DFT-r2SCAN predicts that TiN (Fm-3m) ((100) equi-biaxial tensile straining with free Poisson relaxation perpendicular to the plane) (remark: past the first instability in r2SCAN) has a stiffness of the softest long-wavelength acoustic wave (at 6% biaxial strain) of 108.6 GPa, a stiffness of the softest long-wavelength acoustic wave (at 8% biaxial strain) of 79.0 GPa and a stiffness of the softest long-wavelength acoustic wave (at 12% biaxial strain) of 25.8 GPa. r²SCAN+rVV10 predicts that C (P63/mmc) (graphitic structure, in tension along [2-1-10], other stresses relaxed) has a stiffness of the softest long-wavelength acoustic wave (at 22.5% tensile strain) of 3.7 GPa. DFT-r2SCAN predicts that LiNbO3 (R3c) (LiNbO3-type structure, in hydrostatic tension) has a stiffness of the softest long-wavelength acoustic wave (at 4% mean linear strain) of -1.1 GPa. DFT-r2SCAN predicts that Au (Fm-3m) ((111)[-1-12] shear loading, all other σij = 0) (remark: past the first instability in r2SCAN) has a stiffness of the softest long-wavelength acoustic wave (at 10.5% shear strain) of -2.0 GPa and a stiffness of the softest long-wavelength acoustic wave (at 12.2% shear strain) of -3.7 GPa. DFT-r2SCAN gives ZnO (P6_3mc) (wurtzite phase, under pure shear stress on the (11-22) plane in the [11-2-3] direction) a stiffness of the softest long-wavelength acoustic wave (at 14% shear strain) of 14.5 GPa. DFT-r2SCAN predicts that CdTe (F-43m) (under uniaxial tension along [100], all other stress components relaxed) has a stiffness of the softest long-wavelength acoustic wave (at 25% tensile strain) of 0.6 GPa and a stiffness of the softest long-wavelength acoustic wave (at 30% tensile strain) of -0.3 GPa. DFT-r2SCAN predicts that Ru (P63/mmc) (in tension along [10-10], other stresses relaxed) has a stiffness of the softest long-wavelength acoustic wave (at 12.5% tensile strain) of 56.6 GPa. DFT-r2SCAN gives Si3N4 (P6_3/m) (beta-Si3N4 lattice, one-dimensional strain perpendicular to the (10-10) planes, laterally clamped) a stiffness of the softest long-wavelength acoustic wave (at 18% tensile strain) of 68.4 GPa.